Simulation summary

With r2SCAN, we obtain for Nb<sub>4</sub>V<sub>2</sub>Mo<sub>3</sub>(11-20) in P-3m1, trigonal (4.5 Å thin film) a density of states within about 0.2 eV of the Fermi energy of 1.479 states/eV per atom.

Calculations on the (001) surface of Sr3MgIn in Cmcm (8.7 Å film) with LDA (remark: doubtful) yield a density of states within about 0.2 eV of the Fermi energy of 0.821 states/eV per atom.

With HISS, we obtain for the (001) surface of ScPdP in Pnma (11.2 Å film) (remark: doubtful: it includes the strain energy of another functional's geometry) an E<sub>surf</sub> of 1.94 J m⁻².

With WC, we obtain for HfTe<sub>2</sub>Cl<sub>2</sub>(001) in C2/m, monoclinic (12.9 Å thin film) (remark: doubtful: it includes the strain energy of another functional's geometry) an E<sub>surf</sub> of 0.07 J m⁻².

Calculations on Be<sub>2</sub>Zn<sub>5</sub>Hg<sub>3</sub>Te<sub>10</sub> in Pm, monoclinic with HSE06 yield a lowest photon energy hν with α ≥ 10 μm⁻¹ of 2.434 eV, a R(589 nm) of 29.69 %, a refractive index n (λ = 589 nm) of 3.383, an extinction coefficient κ (λ = 589 nm) of 0.188, a refractive index n (λ = 193 nm) of 1.923 and an extinction coefficient κ (λ = 193 nm) of 2.292.

Calculations on V<sub>Zn</sub> (q = 0) in LaZnSi in I-4m2, tetragonal (30-atom supercell) with PBEsol yield a density of states within about 0.4 eV of the Fermi energy of 0.588 states/eV per atom.

With PBEsol, we obtain for DyAgSb<sub>2</sub>(101) in P4/nmm, tetragonal (7.9 Å thin film) a magnetic moment of 1.17 μ_B/atom.

With r2SCAN, we obtain for La<sub>2</sub>NBi(100) in P4/nmm, tetragonal (9.5 Å thin film) an E<sub>vac</sub> − E<sub>CBM</sub> of 2.30 eV.

With PET-OMat-S (machine-learned potential), we obtain for the (001) surface of VNi in P4/nmm (10.8 Å film) an E<sub>surf</sub> of 3.14 J m⁻².

Calculations on CrRh<sub>5</sub> in Cmmm, orthorhombic with r2SCAN yield an average volume per atom of 13.6 Å3/atom.

With LDA, we obtain for MgHfZn<sub>2</sub> in Fm-3m, cubic a density of states within about 0.4 eV of the Fermi energy of 0.342 states/eV per atom.

With PBEsol, we obtain for the (0001) surface of CoAl3 in P63/mmc (7.5 Å film) a work function φ of 3.64 eV.